PBEsol on HSE06 geometries gives a Mn-on-Ga substitution neighboring an In-on-Ga substitution (MnGa–InGa) in wurtzite GaN (P6$_{3}$mc) (charge -1, spin 5/2, about Cs symmetry, nucleus: Ga with 4 N at 1.89 to 1.96 Å, 3.24 Å from the atom with the most spin, mean of 2 alike) (remark: the isotropic part lacks core polarization) an isotropic ⁶⁹Ga hyperfine coupling a of 14.4 MHz and an axial ⁶⁹Ga hyperfine coupling b (A∥ = a + 2b) of 0.62 MHz.

PBEsol on HSE06 geometries gives Ca on Ga's site next to Cl on O's site in beta-Ga2O3 (C2/m) (charge +2, spin 1, on the Ga site with 4 O at a mean 1.84 Å and the O site with 3 Ga at a mean 1.91 Å, about C1 symmetry, nucleus: Ga with 6 O at 1.88 to 2.07 Å, 3.89 Å from the atom with the most spin) (remark: the isotropic part lacks core polarization) an isotropic ⁶⁹Ga hyperfine coupling a of -35.4 MHz and an axial ⁶⁹Ga hyperfine coupling b (A∥ = a + 2b) of -0.31 MHz.

DD-PBE0 on HSE06 geometries gives a vacancy on the As sublattice neighboring a Zn-on-Ga substitution (VAs–ZnGa) in zinc blende GaAs (F$\bar{4}$3m) (charge -1, spin 1/2, about Cs symmetry, nucleus: Ga with 3 As at 2.51 to 2.64 Å and 1 Ga at 2.88 Å, 3.55 Å from the atom with the most spin, mean of 2 alike) (remark: this charge is never the stable one; the isotropic part lacks core polarization) an isotropic ⁶⁹Ga hyperfine coupling a of 233 MHz and an axial ⁶⁹Ga hyperfine coupling b (A∥ = a + 2b) of 7.39 MHz.